Simulation summary

According to PET-MAD-S 1.6 (machine-learned potential), Zr<sub>4</sub>C<sub>2</sub>AsSe (P-6m2) has a G<sub>H</sub> of 102.7 GPa, a Young's modulus E in the Hill approximation of 249.8 GPa, an elastic constant C<sub>11</sub> of 254.5 GPa, an elastic constant C<sub>12</sub> of 72.64 GPa, an elastic constant C<sub>13</sub> of 92.69 GPa and an elastic constant C<sub>33</sub> of 304.1 GPa.

At the MACE-MPA-0 (machine-learned potential) level, In<sub>7</sub>NAs<sub>3</sub>Sb<sub>3</sub> (R3m) shows a G<sub>H</sub> of 12.79 GPa, a Young's modulus E in the Hill approximation of 35.19 GPa, an elastic constant C<sub>11</sub> of 64.08 GPa, an elastic constant C<sub>12</sub> of 44.63 GPa, an elastic constant C<sub>13</sub> of 30.40 GPa and an elastic constant C<sub>33</sub> of 83.91 GPa.

According to SevenNet-0 (machine-learned potential), CaLu<sub>3</sub>Se<sub>4</sub> (Cmmm) (with the lattice vectors of CaLa<sub>3</sub>Se<sub>4</sub>) has a G<sub>H</sub> of 10.84 GPa, a Young's modulus E in the Hill approximation of 28.64 GPa, a ν<sub>H</sub> of 0.321, a longitudinal acoustic velocity (polycrystalline average) of 2.507 km s⁻¹, a S-wave velocity of the polycrystalline material of 1.287 km s⁻¹ and a Debye temperature derived from elastic moduli of 141.4 K.

According to r2SCAN, Mg2Cd3S4Se (I-4m2) has a G<sub>H</sub> of 17.99 GPa, a Young's modulus E in the Hill approximation of 48.95 GPa, an elastic constant C<sub>11</sub> of 89.32 GPa, an elastic constant C<sub>12</sub> of 35.11 GPa and an elastic constant C<sub>13</sub> of 52.02 GPa.

According to MACE-MPA-0 (machine-learned potential), CaIn2GeO6 (R3) (R3 order with 60% unlike pairs) has a G<sub>H</sub> of 55.03 GPa, a Young's modulus E in the Hill approximation of 138.7 GPa, a max. Γ phonon freq. (computed cell) of 638.0 cm-1, a configurational energy relative to the ordered R-3 structure containing 40% unlike pairs of 40.22 meV/atom, a ν<sub>H</sub> of 0.260 and a longitudinal acoustic velocity (polycrystalline average) of 5.564 km s⁻¹.

At the MACE-MPA-0 (machine-learned potential) level, Ce<sub>2</sub>AgAuSn<sub>2</sub> (P3m1) shows a G<sub>H</sub> of 38.34 GPa, a Young's modulus E in the Hill approximation of 96.33 GPa, an elastic constant C<sub>11</sub> of 134.4 GPa, an elastic constant C<sub>12</sub> of 58.11 GPa, an elastic constant C<sub>13</sub> of 44.64 GPa and an elastic constant C<sub>33</sub> of 69.50 GPa.

At the MACE-MPA-0 (machine-learned potential) level, BaZn<sub>7</sub>O<sub>8</sub> (P3m1) shows a G<sub>H</sub> of 28.65 GPa, a Young's modulus E in the Hill approximation of 78.79 GPa, an elastic constant C<sub>11</sub> of 141.9 GPa, an elastic constant C<sub>12</sub> of 91.55 GPa, an elastic constant C<sub>13</sub> of 75.66 GPa and an elastic constant C<sub>33</sub> of 176.4 GPa.

According to SevenNet-l3i5 (machine-learned potential), Pb<sub>2</sub>Te<sub>3</sub> (P1) has a G<sub>H</sub> of 7.72 GPa, a Young's modulus E in the Hill approximation of 20.21 GPa, a ν<sub>H</sub> of 0.308, a longitudinal acoustic velocity (polycrystalline average) of 1.938 km s⁻¹, a S-wave velocity of the polycrystalline material of 1.020 km s⁻¹ and a Debye temperature derived from elastic moduli of 103.2 K.

At the MACE-MPA-0 (machine-learned potential) level, Sc<sub>2</sub>Ge<sub>2</sub>S<sub>7</sub> (C2/m) shows a G<sub>H</sub> of 21.87 GPa, a Young's modulus E in the Hill approximation of 57.89 GPa, a ν<sub>H</sub> of 0.323, a longitudinal acoustic velocity (polycrystalline average) of 5.380 km s⁻¹, a S-wave velocity of the polycrystalline material of 2.749 km s⁻¹ and a Debye temperature derived from elastic moduli of 318.0 K.

According to PET-MAD-S 1.6 (machine-learned potential), LaPtAuAl2 (P4/nmm) has a G<sub>H</sub> of 28.92 GPa, a Young's modulus E in the Hill approximation of 78.96 GPa, an elastic constant C<sub>11</sub> of 144.7 GPa, an elastic constant C<sub>12</sub> of 56.77 GPa, an elastic constant C<sub>13</sub> of 83.50 GPa and an elastic constant C<sub>33</sub> of 145.9 GPa.

According to PET-OMAD-S (machine-learned potential), ordered Cs<sub>1.5</sub>K<sub>1.5</sub>Bi (P3m1) has a G<sub>H</sub> of 5.12 GPa, a Young's modulus E in the Hill approximation of 13.02 GPa, an elastic constant C<sub>11</sub> of 17.84 GPa, an elastic constant C<sub>12</sub> of 7.72 GPa, an elastic constant C<sub>13</sub> of 4.06 GPa and an elastic constant C<sub>33</sub> of 18.80 GPa.

According to SevenNet-0 (machine-learned potential), fluorite-type nickel disilicide has a G<sub>H</sub> of 22.49 GPa, a Young's modulus E in the Hill approximation of 64.24 GPa, an elastic constant C<sub>11</sub> of 167.4 GPa, an elastic constant C<sub>12</sub> of 139.5 GPa, an elastic constant C<sub>44</sub> of 30.95 GPa and a ν<sub>H</sub> of 0.428.

At the PET-OMat-S (machine-learned potential) level, Co<sub>5</sub>Cu<sub>3</sub> (Pmm2) shows a G<sub>H</sub> of 66.94 GPa, a Young's modulus E in the Hill approximation of 178.1 GPa, a ν<sub>H</sub> of 0.330, a longitudinal acoustic velocity (polycrystalline average) of 5.429 km s⁻¹, a S-wave velocity of the polycrystalline material of 2.733 km s⁻¹ and a Debye temperature derived from elastic moduli of 407.3 K.

According to PET-OMat-S (machine-learned potential), Co2Hf3Ge4 (C2/m) has a G<sub>H</sub> of 56.89 GPa, a Young's modulus E in the Hill approximation of 150.5 GPa, a ν<sub>H</sub> of 0.323, a longitudinal acoustic velocity (polycrystalline average) of 4.506 km s⁻¹, a S-wave velocity of the polycrystalline material of 2.304 km s⁻¹ and a Debye temperature derived from elastic moduli of 303.4 K.

At the SevenNet-l3i5 (machine-learned potential) level, RePdO<sub>4</sub> (P2<sub>1</sub>/c) shows a G<sub>H</sub> of 63.55 GPa, a Young's modulus E in the Hill approximation of 161.7 GPa, a ν<sub>H</sub> of 0.272, a longitudinal acoustic velocity (polycrystalline average) of 4.885 km s⁻¹, a S-wave velocity of the polycrystalline material of 2.733 km s⁻¹ and a Debye temperature derived from elastic moduli of 400.1 K.

At the PET-OMat-S (machine-learned potential) level, ordered Cd<sub>0.25</sub>Zn<sub>0.75</sub>Se (P-4m2) shows a G<sub>H</sub> of 23.76 GPa, a Young's modulus E in the Hill approximation of 61.96 GPa, an elastic constant C<sub>11</sub> of 89.64 GPa, an elastic constant C<sub>12</sub> of 24.68 GPa, an elastic constant C<sub>13</sub> of 42.92 GPa and an elastic constant C<sub>33</sub> of 74.06 GPa.

At the PBEsol level, Ag7Cu (I4/mmm) shows a G<sub>H</sub> of 36.08 GPa, a Young's modulus E in the Hill approximation of 98.63 GPa, an elastic constant C<sub>11</sub> of 146.2 GPa, an elastic constant C<sub>12</sub> of 111.6 GPa, an elastic constant C<sub>13</sub> of 111.4 GPa and an elastic constant C<sub>33</sub> of 148.9 GPa.

At the PET-OMat-S (machine-learned potential) level, WMo<sub>6</sub> (I4/mmm) shows a G<sub>H</sub> of 116.2 GPa, a Young's modulus E in the Hill approximation of 302.5 GPa, an elastic constant C<sub>11</sub> of 445.6 GPa, an elastic constant C<sub>12</sub> of 157.8 GPa, an elastic constant C<sub>13</sub> of 157.5 GPa and an elastic constant C<sub>33</sub> of 446.7 GPa.

At the MACE-MPA-0 (machine-learned potential) level, Ca<sub>4</sub>Ni<sub>4</sub>Al (C2/m) shows a G<sub>H</sub> of 29.08 GPa, a Young's modulus E in the Hill approximation of 72.52 GPa, a ν<sub>H</sub> of 0.247, a longitudinal acoustic velocity (polycrystalline average) of 4.821 km s⁻¹, a S-wave velocity of the polycrystalline material of 2.795 km s⁻¹ and a Debye temperature derived from elastic moduli of 335.2 K.

At the MACE-MPA-0 (machine-learned potential) level, LaPt4Al2 (I4/mmm) shows a G<sub>H</sub> of 28.29 GPa, a Young's modulus E in the Hill approximation of 79.46 GPa, an elastic constant C<sub>11</sub> of 194.9 GPa, an elastic constant C<sub>12</sub> of 154.3 GPa, an elastic constant C<sub>13</sub> of 72.03 GPa and an elastic constant C<sub>33</sub> of 258.7 GPa.

According to CHGNet 0.3.0 (machine-learned potential), LaNiO6I (P312) has a G<sub>H</sub> of 29.77 GPa, a Young's modulus E in the Hill approximation of 81.89 GPa, an elastic constant C<sub>11</sub> of 166.0 GPa, an elastic constant C<sub>12</sub> of 103.0 GPa, an elastic constant C<sub>13</sub> of 81.92 GPa and an elastic constant C<sub>33</sub> of 134.0 GPa.

At the PET-OMat-S (machine-learned potential) level, Ga<sub>2</sub>Al<sub>4</sub>N<sub>5</sub>P (P3m1) shows a G<sub>H</sub> of 87.28 GPa, a Young's modulus E in the Hill approximation of 219.5 GPa, an elastic constant C<sub>11</sub> of 259.6 GPa, an elastic constant C<sub>12</sub> of 87.24 GPa, an elastic constant C<sub>13</sub> of 89.41 GPa and an elastic constant C<sub>33</sub> of 311.3 GPa.

At the PET-OMat-S (machine-learned potential) level, Pt<sub>2</sub>Ga<sub>2</sub>Sn (P-3m1) shows a G<sub>H</sub> of 31.83 GPa, a Young's modulus E in the Hill approximation of 87.56 GPa, an elastic constant C<sub>11</sub> of 145.6 GPa, an elastic constant C<sub>12</sub> of 94.87 GPa, an elastic constant C<sub>13</sub> of 96.11 GPa and an elastic constant C<sub>33</sub> of 198.0 GPa.

At the PET-MAD-S 1.6+D3(BJ) (machine-learned potential) level, Mg2Cd3Se3Te2 (R3m) shows a G<sub>H</sub> of 15.49 GPa, a Young's modulus E in the Hill approximation of 41.64 GPa, an elastic constant C<sub>11</sub> of 69.23 GPa, an elastic constant C<sub>12</sub> of 33.99 GPa, an elastic constant C<sub>13</sub> of 29.88 GPa and an elastic constant C<sub>33</sub> of 75.24 GPa.